Calculated properties

| crystal | symmetry | case | functional | remark | result |
|---|---|---|---|---|---|
| BaZnOS | P3m1 | (11-20) surface, 4.0 Å film | HSE12 | - | valence band maximum below the vacuum level 5.22 eV |
| TaTiCo3Ru3 | #6 | - | HSE06 | doubtful: it includes the strain energy of another functional's geometry | ΔHf 0.09 eV atom⁻¹ |
| CoNb3S6 | #182 | Sn atom occupying a Nb lattice site (Sn_Nb) (site 1 of 2), 1 in 12 | r²SCAN+SOC | doubtful: a missing or small moment may come from starting with too little spin, or none | electronic density of states near the Fermi level (within about 0.4 eV) 0.463 states/eV per atom |
| AgCu4AuSn2 | #38 | neutral Cu-on-Au antisite (Cu_Au), 32-atom cell, from the pure elements | r2SCAN | - | formation energy 0.19 eV |
| B20 nickel monosilicide | #198 | Cu atom occupying a Si lattice site (Cu_Si), 1 in 16 | HSE06 | - | electronic density of states near the Fermi level (within about 0.4 eV) 0.206 states/eV per atom |
| ScGeSb3Te7 | #156 | neutral Te-site vacancy (V_Te) (site 4 of 7), 36-atom cell, from the pure elements | rVV10 | - | formation energy 1.66 eV |
| PtNi2Cu3 | #187 | (11-20) slab, 3.9 Å film | HSE06 | - | WF 4.40 eV |
| Ti10BC5Si4 | #10 | - | PBEsol | - | ΔHf -0.85 eV atom⁻¹ |